[PBE+U] Lu2EuSe4 in Pnma: largest single-site spin moment (m_max) = 6.740 μ_B
[PBE+U] CoZnO2 in P3m1, P3m1 order with 17% unlike pairs: largest single-site spin moment (m_max) = 2.764 μ_B